First-principles data

ωB97M-V//r2SCAN+rVV10 gives the reaction Al* + F* + HCOOH(g) → Al(HCOO)* + HF(g) at the added Al atom (originally bonded to 5 F) on α-AlF3(01-12) with one added AlF3 unit (1.92 nm² cell) (remark: not checked against measurements; a state may be metastable) a reaction energy of the ligand's uptake of -0.28 eV.